r2SCAN run on α-quartz SiO2 in P3221, Mg on Si's site next to S on O's site, charge -2 (remark: such values missed their lab check) finished: O 1s XPS binding energy shift from the pristine host (initial-state approximation, one atom 3.9 Å away from the defect center) = -1.75 eV, O 1s XPS binding energy shift from the pristine host (initial-state approximation, one atom 4.0 Å away from the defect center) = -1.40 eV
r2SCAN run on monoclinic HfO₂, S dopant on an O site adjacent to H at an interstitial site, charge state -1, at the O site coordinated by 3 Hf at 2.04–2.14 Å (remark: such values missed their lab check) finished: O 1s XPS binding energy shift from the pristine host (initial-state approximation, one atom 2.3 Å away from the defect center) = -0.46 eV, O 1s XPS binding energy shift from the pristine host (initial-state approximation, one atom 2.6 Å away from the defect center) = -0.09 eV, O 1s XPS binding energy shift from the pristine host (initial-state approximation, one atom 2.9 Å away from the defect center) = -0.31 eV, average initial-state O 1s core-level shift (CLS, binding-energy scale) from pristine bulk for 2 atoms in the shell 3.1 Å from the defect center, lower in value of the shell's 2 environments = -0.44 eV, initial-state O 1s core-level binding energy shift relative to the pristine crystal for an atom 3.1 Å from the defect center (higher value of 2 inequivalent site types at that distance) = -0.36 eV, O 1s XPS binding energy shift from the pristine host (initial-state approximation, one atom 3.2 Å away from the defect center) = -0.15 eV
r2SCAN run on ordered Hf₀.₅Zr₀.₅O₂ in Pc, S dopant on an O site, polar orthorhombic polymorph, (001) planes occupied alternately by hafnium and zirconium, defect of net charge +2 at the oxygen position 2.04 to 2.13 Å from 2 Hf and 2.17 Å from 1 Zr (remark: such values missed their lab check) finished: O 1s XPS binding energy shift from the pristine host (initial-state approximation, one atom 4.4 Å away from the defect center) = 0.56 eV, O 1s XPS binding energy shift from the pristine host (initial-state approximation, one atom 4.5 Å away from the defect center) = 0.45 eV